According to r2SCAN on HSE06 geometries, the Ca_Al-Si_Al associate in sapphire (aluminum(III) oxide) (charge -1, spin 1/2, about C1 symmetry, nucleus: O with 3 Al at 1.80 to 1.94 Å, 2.36 Å from the atom with the most spin) (remark: this charge is never the stable one) has an electric quadrupole interaction constant eQV_zz/h of O-17 of 2.12 MHz and a Voronoi spin population of the atom of 0.087 electrons. At the r2SCAN on HSE06 geometries level, Ti_Hf in o-hafnium(IV) oxide (Pca21, no. 29) (charge +2, spin 1, about C1 symmetry, nucleus: O with 1 Ti at 1.91 Å and 2 Hf at 2.23 to 2.54 Å, 2.78 Å from the atom with the most spin) (remark: a lower, rearranged state exists; the electron may be partly the host's own) shows an electric quadrupole interaction constant eQV_zz/h of O-17 of -6.55 MHz and a Voronoi spin population of the atom of 0.460 electrons.